Computed values

compound  space group  method  remark  net magnetization [μ_B/atom]
As2Ge4Rh4S7  Cmc21  PBEsol  -  0.00
LiPd2H  I4/mmm  r2SCAN  -  0.00
W2Ir3Zn  P-6m2  r2SCAN  -  0.00
H3Ti4  I-43d  r2SCAN  -  0.00
α-tellurium dioxide  P41212  r2SCAN+D4  -  0.00
BiTeY  P4/nmm  r2SCAN  -  0.00
TcSb  P63/mmc  r2SCAN  -  0.00
NaNiSb2  P-3m1  PBEsol  -  0.00
LaNRh  P4/mmm  r2SCAN  -  0.00
Li2MgSnTe4  I-4  r2SCAN+rVV10  -  0.00
BaIBr  P4/nmm  r2SCAN  -  0.00
wurtz-kesterite GeLi2Se4Zn  -  r2SCAN+rVV10  -  0.00
PaRhPb  F-43m  r2SCAN  -  0.00
FHgI  R3m  r2SCAN+rVV10  -  0.00
Mg3In2As4  P-42m  rev-vdW-DF2  -  0.00
tetratitanium heptoxide (Ti4O7)  C2/m  r2SCAN+rVV10  the magnetic order is undecided  0.04
BeLaSi3Th  Fmmm  r2SCAN+rVV10  -  0.00
IPdTl3  Pm-3m  r2SCAN+rVV10  -  0.00
Rb2Pd3S4  Fddd  HSE06  -  0.00
Cd4KP3  R-3m  HSE06  -  0.00
YCu2  P6/mmm  r2SCAN  -  0.00
CaGa2GeO6  P21/c  r2SCAN  -  0.00
KCa2YO4  Cmmm  r2SCAN+rVV10  -  0.00
Cu8Mg9NiSn9  I-4m2  r2SCAN  -  0.00
ThTe3  Cmcm  r2SCAN+rVV10  -  0.00
Cu3KP4Sc2  P3m1  r2SCAN+rVV10  -  0.00
Al2Mg3O18Si6  Cccm  r2SCAN  -  0.00
Mg3OPb  Pm-3m  r2SCAN+rVV10  -  0.00
As2Au2CuK3  C2/m  r2SCAN+rVV10  -  0.00
Ir3RuSr2  R-3m  r2SCAN  -  0.34
phase III sodium sulfate  -  r2SCAN  -  0.00
SrGaGeH  P3m1  HSE06  -  0.00